Q: What does HSE06 give for a defect pair of calcium substituting for aluminum and germanium substituting for aluminum in alpha-alumina (charge +1, spin 1/2, about C1 symmetry, nucleus: O with 4 Al at 1.84 to 1.98 Å, 2.8 Å from the atom with the most spin)?
A: The principal component of A(¹⁷O) with the smallest absolute value is 0.78 MHz, the principal component of A(¹⁷O) with the second-largest magnitude is 0.82 MHz, the ¹⁷O A-tensor eigenvalue of largest magnitude is -11.8 MHz and the core spin-polarisation contribution to A_iso(¹⁷O) is 3.30 MHz.

Q: What does HSE06 give for C on O's site next to Nb on Hf's site in monoclinic HfO2 [P21/c] (charge +2, spin 1/2, on the O site with 3 Hf at a mean 2.08 Å, about C1 symmetry, nucleus: O with 1 Nb at 1.99 Å and 2 Hf at 2.12 to 2.20 Å, 2.59 Å from the atom with the most spin)?
A: The principal component of A(¹⁷O) with the smallest absolute value is -2.79 MHz, the principal component of A(¹⁷O) with the second-largest magnitude is -3.10 MHz, the ¹⁷O A-tensor eigenvalue of largest magnitude is -33.2 MHz and the core spin-polarisation contribution to A_iso(¹⁷O) is 8.21 MHz.